First-principles data

- β-Si3N4(0001) with mixed OH/NH termination (6.0 and 6.0 groups per nm², respectively), reaction OH* + BuSH → SBu* + H2O (BuSH = butanethiol), surface cell area 1.50 nm²: r2SCAN+rVV10 (remark: not checked against measurements; the slab has a lower form) reaction energy (from the separated reactants to the adsorbed products) 0.31 eV, reaction energy (from the separated reactants to the separated products) 0.80 eV, reaction energy (from the separated reactants to the separated products, with the surface annealed) 0.40 eV, desorption energy of the gaseous product 0.49 eV
- elementary step *CoF → *Co + *F on Co(0001): r2SCAN+rVV10//rev-vdW-DF2 (remark: this method puts whole depositions too far uphill) reaction energy (each species adsorbed separately) 0.16 eV
- slab of Si(110) whose top-layer atoms are each capped with one H, etch step F2(g) → F (on a further H) + F (on the site's own Si), with the surface's Si-Si (the named bond) and Si-H parted, which frees HF (the first reaction of F2 near the Si-Si back bond of (*Si)(*SiH)2SiF), cell area 1.25 nm²: HSE06-D3(BJ)//r2SCAN+rVV10 (remark: not checked against measurements) reaction energy (from the separated reactants to the product) -5.93 eV
- reaction Ru(dmpd)* → Ru(CH3C(CH)CHC(CH2)CH3)* + H* on Ru(10-15), dmpd: 2,4-dimethylpentadienyl: optB88-vdW//rev-vdW-DF2 (remark: this method puts whole depositions too far uphill) reaction energy (each species adsorbed separately) -0.36 eV
- amorphous HfO2 with 6.7 OH per nm², reaction O-H* + MoCl5 → O-MoCl4* + HCl at a full inhibitor layer of ethanol (bound by EtOH + OH* → C2H5O* + H2O; 5.9 per nm²), less one molecule per cell,, 1.19 nm² cell: optB88-vdW//r2SCAN+rVV10 (remark: not checked against measurements; one patch of a glass that a learned potential made; the separated products may be too high) reaction energy (from the separated reactants to the separated products) 0.23 eV
- bond cleavage in Ta(NH2)Cl* yielding Ta(NH2)* + Cl* on ε-TaN(10-11) terminated by N atoms: rev-vdW-DF2 (remark: this method puts whole depositions too far uphill) reaction energy (each species adsorbed separately) 0.23 eV
- amorphous SiO2 surface with an OH density of 4.1 nm⁻², reaction [C4H10O3P]* + Ru(tmm)(CO)3 → [C4H10O3P]Ru(tmm)(CO)2* + CO (Ru(tmm)(CO)3 = tricarbonyl(trimethylenemethane)ruthenium) at a full inhibitor layer of butylphosphonic acid (bound by BuPO3H2 + OH* → PC4H10O3* + H2O; 3.4 per nm²), surface cell area 1.45 nm²: optB88-vdW//r2SCAN+rVV10 (remark: not checked against measurements; one patch of a glass that a learned potential made; the slab has a lower form) reaction energy (from the separated reactants to the adsorbed products) 0.28 eV, reaction energy (from the separated reactants to the separated products) 0.65 eV
- dissociation of adsorbed Si2H6 into SiH3SiH2* and H* on Si-terminated NbSi2(10-12): optB88-vdW//rev-vdW-DF2 (remark: not checked against measurements) reaction energy (each species adsorbed separately) -0.77 eV
- Si22C22O33H66 model of organosilicate glass (SiCOH) with a methyl-to-silicon ratio of 1, reaction Si-O + HCl → Si-Cl + H-O of one molecule with one Si-O bond, one bond chosen as representative, 1.61 Å long, coordination 3 O + 1 C at the attacked Si and 2 Si at the leaving O, angle at that O 149°: r2SCAN+rVV10 (remark: this method missed its lab check on reaction energies; the glass is a bond-switching model) reaction energy (from the free gas and the empty glass, negative if favourable) 0.42 eV
- amorphous Si2N2O surface terminated with 1.7 NH2, 3.4 OH and 3.4 NH groups per nm², reaction N-H* + SiH3Cl → N-SiH3* + HCl, surface cell area 1.18 nm²: ωB97M-V//r2SCAN+rVV10 (remark: not checked against measurements; its edge-sharing tetrahedra may be unusually reactive; one patch of a glass that a learned potential made; the adsorbed by-product has given its proton to another atom; the slab has a lower form) reaction energy (from the separated reactants to the adsorbed products) -0.44 eV, desorption energy of the gaseous product 0.77 eV
- dissociation of adsorbed SiH2F into SiH2* and F* on Si-terminated TaSi2(10-12): RPBE//rev-vdW-DF2 (remark: not checked against measurements) reaction energy (each species adsorbed separately) -0.10 eV
- bare tetragonal W2N(001), of the β-Mo2N type, reaction MoO2Cl2 → MoO2Cl* + Cl*, 1.46 nm² cell: optB88-vdW//r2SCAN+rVV10 (remark: not checked against measurements; its electronic state is in doubt; the product is barely a minimum; the slab has a lower form) reaction energy (from the separated reactants to the adsorbed products) -5.62 eV